| Compound | Case | Theory | Remark | Stable charge with the Fermi level at the VBM of Si0.75Ge0.25 [e] | Stable charge with the Fermi level at the CBM of Si0.75Ge0.25 [e] |
|---|---|---|---|---|---|
| vacant Ge site near the interface between a pseudomorphic Si₀.₇₅Ge₀.₂₅ layer and its Si(001) substrate | d = 2.1 Å from interface 1 into Si₀.₇₅Ge₀.₂₅, NN: 4 Si | HSE06 hybrid DFT | one site in one model; shallow levels aren't counted; a nearby site is lower; a lower state of another sort isn't counted | 0.00 | -2 |